formula; symmetry; case; method; result
MnTlCs2Cl6; -; (110)-oriented film, about 8 Å thick (on the ordered crystal's own axes), with Br for the outermost Cl; DFT-r2SCAN; theoretical band gap Eg 0.00 eV
Zn2SnSb2; I4cm, No. 108; (100)-oriented surface, 12.5 Å film; PET-MAD-S 1.6 (machine-learned potential); surface energy 0.39 J/m2
AlGd; -; (110)-oriented film, about 8 Å thick, with In for the outermost Al; DFT (LDA); "electronic density of states near the Fermi level (within about 0.2 eV) 1.465 states/eV per atom; spin polarization near the Fermi level -22.50 %; highest spin magnetic moment among all atomic sites 7.069 μB"
Au2YMg; P63/mmc, No. 194; Li replacing Mg, 1 in 8; DFT-r2SCAN; "cell length a 4.626 Å; cell parameter along the c axis 9.037 Å; doped-site bond distance d_avg, averaged over the 6 nearest neighbours 2.755 Å; volumetric strain based on volume per atom -0.472 %"
Sn6Ir4Zr; I-42m, No. 121; (001)-oriented surface, 9.6 Å film; DFT (LDA); electronic density of states near the Fermi level (within about 0.2 eV) 0.503 states/eV per atom
CuBa2N2; I4/mmm, No. 139; Rb replacing Ba, 1 in 10; DFT-HSE06; energy of substitution 2.71 eV
MgScCu2; P63/mmc; (10-10) surface, 3.8 Å film; DFT-r2SCAN; electronic density of states near the Fermi level (within about 0.2 eV) 0.693 states/eV per atom
AlV2Ti2N3; P63/mmc, No. 194; S replacing N (next to 6 Ti), 16.7% S; BLYP; electronic density of states near the Fermi level (within about 0.4 eV) 0.616 states/eV per atom